First-principles data

Ni2Pd4Ge3 (Amm2) (-2% biaxial strain in the (001) plane) was studied in SG4, where its D(E) averaged from about 0.2 eV below to about 0.2 eV above EF equals 0.322 states/eV per atom.
Within N12, monoclinic CoScSi2Ta (C2/m, no. 12) is found to have a D(E) averaged from about 0.2 eV below to about 0.2 eV above EF of 0.684 states/eV per atom.
Within optB88-vdW, VTiCN (R3m) is found to have a D(E) averaged from about 0.2 eV below to about 0.2 eV above EF of 0.440 states/eV per atom and a mean Fermi velocity ⟨vF⟩ of 4.118 10⁵ m/s.
Within rVV10, 2H-Se2Ta (-1% uniaxial deformation along [11-20]) is found to have a D(E) averaged from about 0.2 eV below to about 0.2 eV above EF of 0.860 states/eV per atom, an energy relative to the unstrained structure of 0.902 meV per atom and a uniaxial tensile stress (negative in compression) of -1.306 GPa.
Within vdW-DF, MoNbCSi (R3m) (at 3 GPa) is found to have a D(E) averaged from about 0.2 eV below to about 0.2 eV above EF of 0.868 states/eV per atom and a mean Fermi velocity ⟨vF⟩ of 3.471 10⁵ m/s.
Within WC, hexagonal C2Cr4GaNi (P-6m2, no. 187) is found to have a D(E) averaged from about 0.2 eV below to about 0.2 eV above EF of 1.052 states/eV per atom.
cubic CrNSc3 (Pm-3m, no. 221) was studied in LDA (remark: not the ground state), where its D(E) averaged from about 0.2 eV below to about 0.2 eV above EF equals 1.375 states/eV per atom, its spin polarization ratio near the Fermi energy equals 0.79 % and its largest atomic spin magnetic moment equals 3.622 Bohr magnetons.
tetragonal Au2CoNb (P4/mmm, no. 123) (in the unit cell of NbIr2Co) was studied in PBEsol, where its D(E) averaged from about 0.2 eV below to about 0.2 eV above EF equals 1.582 states/eV per atom, its mean Fermi velocity ⟨vF⟩ equals 2.050 10⁵ m/s and its largest atomic spin magnetic moment equals 0.000 Bohr magnetons.
Within PBEsol, tetragonal AuNiSn4 (P4/mmm, no. 123) is found to have a D(E) averaged from about 0.2 eV below to about 0.2 eV above EF of 0.431 states/eV per atom.
Within r²SCAN+SOC, RhNi2Cu2Al5 (P4mm) (+1% biaxial strain in the (001) plane) is found to have a D(E) averaged from about 0.2 eV below to about 0.2 eV above EF of 0.349 states/eV per atom and an average in-plane normal stress (+ tensile, − compressive) of 1.812 GPa.
cubic CGaHf3 (Pm-3m, no. 221) was studied in MS-B86bl, where its D(E) averaged from about 0.2 eV below to about 0.2 eV above EF equals 0.463 states/eV per atom.
trigonal Ag2Co2In3Sb3 (P3m1, no. 156) was studied in rVV10, where its D(E) averaged from about 0.2 eV below to about 0.2 eV above EF equals 0.550 states/eV per atom.
orthorhombic FeMn2Sn3 (Cmmm, no. 65) was studied in LDA, where its D(E) averaged from about 0.2 eV below to about 0.2 eV above EF equals 0.522 states/eV per atom, its spin polarization ratio near the Fermi energy equals -36.35 %, its Hill-averaged shear modulus GH equals 77.51 GPa, its aggregate Young's modulus Y (VRH) equals 196.2 GPa, its largest atomic spin magnetic moment equals 2.104 Bohr magnetons and its magnetocrystalline anisotropy energy (positive for an easy axis) equals 0.029 meV per atom.
tetragonal Cu8Pd (I4/mmm, no. 139) (uniaxial ε_[001] = +2.4%, ε⊥ = 0) was studied in r2SCAN (remark: doubtful: the k-mesh, or the interpolation on it, may be too coarse), where its D(E) averaged from about 0.2 eV below to about 0.2 eV above EF equals 0.277 states/eV per atom.
Within WC, tetragonal RuTa (P4/mmm, no. 123) is found to have a D(E) averaged from about 0.2 eV below to about 0.2 eV above EF of 1.010 states/eV per atom and a mean Fermi velocity ⟨vF⟩ of 4.803 10⁵ m/s.
hexagonal Ni7W (P-6m2, no. 187) was studied in PBEsol+SOC, where its D(E) averaged from about 0.2 eV below to about 0.2 eV above EF equals 1.044 states/eV per atom.